First-principles data

Formula  Symmetry  System  observed  Theory  Remark  Result
W2Se3Te  Imm2  -  -  PBE+D3(BJ)  doubtful  hole effective mass mh* harmonically averaged over directions 0.925 mₑ
In4GaBN6  Cm  -  -  optB88-vdW  -  hole effective mass mh* harmonically averaged over directions 0.238 mₑ
GaAl3AsSb3  Cm  (100)-plane biaxial strain: -1%  -  PBEsol  -  hole effective mass mh* harmonically averaged over directions 0.141 mₑ; E(ε) − E(0) 2.208 meV/atom; avg. in-plane stress (+ = tension) -1.269 GPa
Al2GaN3  I4/mmm  -  -  PBEsol  -  hole effective mass mh* harmonically averaged over directions 0.708 mₑ; Hill shear modulus 195.6 GPa; Young's modulus (Voigt–Reuss–Hill average) 466.7 GPa; elastic stiffness constant C11 569.7 GPa; elastic stiffness constant C12 19.28 GPa
Ca4SnPbO8  P2/m  (100)-plane biaxial strain: -3%  -  PBE  doubtful  hole effective mass mh* harmonically averaged over directions 2.160 mₑ
PbCdTe2O6  Pm  -  -  PBEsol  -  hole effective mass mh* harmonically averaged over directions 0.672 mₑ
Al2O3 (aluminum(III) oxide)  R3m  uniaxial strain ∥ [0001]: +2.4%, transverse dimensions constant  -  PBE+D4  -  hole effective mass mh* harmonically averaged over directions 0.769 mₑ; E(ε) − E(0) 6.212 meV/atom; uniaxial stress (+ tensile, − compressive) 8.868 GPa
Mg3CdSnSiO8  R3m  -  -  r2SCAN+D3(BJ)-ATM  doubtful  hole effective mass mh* harmonically averaged over directions 1.715 mₑ
wurtzite ZnSe  P63mc  +1.5% biaxial strain in the (0001) plane, other dimensions held  unstrained ZnSe (phase not stated): hole mass = 0.6 m_e (300 K, zincblende and wurtzite not distinguished)  PBE  -  hole effective mass mh* harmonically averaged over directions 0.237 mₑ; E(ε) − E(0) 5.046 meV/atom; avg. in-plane stress (+ = tension) 1.966 GPa
Al3B5N8  Pmm2  -  -  LDA  doubtful  hole effective mass mh* harmonically averaged over directions 1.126 mₑ
Cd3ZnSeTe3  R3m  under 0.5 GPa  -  r²SCAN  -  hole effective mass mh* harmonically averaged over directions 0.241 mₑ
HfTiO4 (hafnium titanate)  R-3m  -  -  TPSS  -  hole effective mass mh* harmonically averaged over directions 0.639 mₑ
InGa7Se7S  P3m1  -  -  r2SCAN+D3(BJ)  -  hole effective mass mh* harmonically averaged over directions 0.352 mₑ
LaScAl2O6  P-3m1  (10-10)-plane biaxial strain: +1%  -  PW91  -  hole effective mass mh* harmonically averaged over directions 1.761 mₑ
Ba2ZrSnO6  P4/mmm  -0.5% strain applied along the [100] axis  -  PBEsol  doubtful  hole effective mass mh* harmonically averaged over directions 1.341 mₑ
GeHf5N8  I-4  ε_biax = -2.25% in the (001) plane, all other strains zero  -  PBE  -  hole effective mass mh* harmonically averaged over directions 1.960 mₑ; avg. in-plane stress (+ = tension) -4.522 GPa
KScTi2O6  Pmm2  -  -  LDA  doubtful  hole effective mass mh* harmonically averaged over directions 2.148 mₑ
Al3Ga2P4As  R3m  -  -  PBE+D3(BJ)  -  hole effective mass mh* harmonically averaged over directions 0.257 mₑ
HfGeZrTiO8  I-4  +2.4% biaxial strain in the (001) plane, other dimensions held  -  PBEsol  -  hole effective mass mh* harmonically averaged over directions 2.315 mₑ; E(ε) − E(0) 19.85 meV/atom; avg. in-plane stress (+ = tension) 12.60 GPa
In2GaAl2P5  Cm  (001)-plane biaxial strain: -3%  -  PBE  -  hole effective mass mh* harmonically averaged over directions 0.256 mₑ; E(ε) − E(0) 17.07 meV/atom; avg. in-plane stress (+ = tension) -4.080 GPa
PbGeCl6  P312  -  -  PBE+D3(BJ)  doubtful  hole effective mass mh* harmonically averaged over directions 4.029 mₑ
LaTaO4 (lanthanum orthotantalate)  P2/c  -  -  r2SCAN+rVV10  -  hole effective mass mh* harmonically averaged over directions 1.885 mₑ
SrTiO3 (strontium titanium trioxide)  R3m  cell parameters taken from BaTiO3  -  PBE  -  hole effective mass mh* harmonically averaged over directions 1.422 mₑ
In3Al2As5  I-4m2  -  -  AM05  -  hole effective mass mh* harmonically averaged over directions 0.082 mₑ
Zn3InGaO6  R3m  -  -  PBE  doubtful: the differences between the cells may be largely numerical noise or rounding  hole effective mass mh* harmonically averaged over directions 0.899 mₑ
Sc5InN6  P-3m1  -  -  PBEsol  doubtful: the gap is so narrow that the bands may be inverted  hole effective mass mh* harmonically averaged over directions 0.377 mₑ
CuAlSiO4  I212121  under 3 GPa  -  r²SCAN  doubtful  hole effective mass mh* harmonically averaged over directions 6.607 mₑ
Tl2Al2SO3  R-3m  -  -  LDA  -  hole effective mass mh* harmonically averaged over directions 0.840 mₑ
Mo3WSe8  Imm2  -  -  rev-vdW-DF2  doubtful: two programs disagree under rev-vdW-DF2  hole effective mass mh* harmonically averaged over directions 0.978 mₑ
MgZn3S2Se2  P3m1  -  -  PBEsol  -  hole effective mass mh* harmonically averaged over directions 0.331 mₑ
Mg2GeSiP4  I-4  under 10 GPa  -  PBEsol  doubtful: the gap is so narrow that the bands may be inverted  hole effective mass mh* harmonically averaged over directions 1.657 mₑ
TiSiO4 (titanium orthosilicate)  P2  -  -  optB88-vdW  doubtful  hole effective mass mh* harmonically averaged over directions 2.748 mₑ